First-principles data

Calculations on orthorhombic KLuMn₂O₆ (Cmmm, #65) with r2SCAN yield a calculated smallest direct gap of 0.85 eV.
With r2SCAN+rVV10, we obtain for O'-form phosphorus pentoxide a crystallographic density Dx of 2.98 g/cm³, an energy above the lowest-energy combination of other phases of -256 meV/atom and a cohesive energy of 5.21 eV atom⁻¹. Experimentally, it has a density of 2720 kg/m³ (layer form). Experimentally, P4O10 (phase not stated) has a cohesive energy of 6734.3 kJ/mol (enthalpy of atomisation at 298.15 K).
Calculations on trigonal Mg₂Pt (P-3m1, #164) with PBE yield a mean atomic volume of 17 Å³ per atom.
Calculations on trigonal BaNi₃O₆ (P-31m, #162) with r2SCAN yield a formation energy of -1.5 eV atom⁻¹.
With r2SCAN, we obtain for Lu6NiIn2 (Immm) a crystallographic density Dx of 9.72 g/cm³, an energy above the lowest-energy combination of other phases of 27 meV/atom, a cohesive energy of 4.31 eV atom⁻¹ and a D(EF) of 0.83 per eV per atom.
With r2SCAN, we obtain for tetragonal CsFeTi₂Te₂ (P4/mmm, #123) a formation energy of -0.4 eV atom⁻¹.
With HSE06+D3, we obtain for Hg3S2I2 (I213) a formation energy of -0.3 eV atom⁻¹.
With r2SCAN+U, we obtain for orthorhombic Li₂AlVO₄ (Imma, #74) a crystallographic density Dx of 3.79 g/cm³ and an energy above the lowest-energy combination of other phases of 28 meV/atom.
Calculations on orthorhombic USc₂Zr₂Pt₅ (Cmcm, #63) (spin-paired calculation) with r2SCAN yield a formation energy of -1.1 eV atom⁻¹.
Calculations on monoclinic Pb₂PdBr₆ (P2₁/c, #14) with HSE06 yield a calculated smallest direct gap of 2.71 eV.
Calculations on hexagonal GaBS₃ (P6₁, #169) with HSEsol yield a calculated smallest direct gap of 3.05 eV and a crystallographic density Dx of 3.46 g/cm³.
Calculations on ReO2 (Pbcn) (no spin) with r2SCAN yield a shear modulus of 168 GPa and an E-modulus of 426 GPa.